According to r2SCAN, a neutral H_i center in polar orthorhombic HfO2 (Pca2_1, No. 29) (supercell size: 24 atoms, chemical potential limit: Hf-rich) has an E_f of 3.23 eV.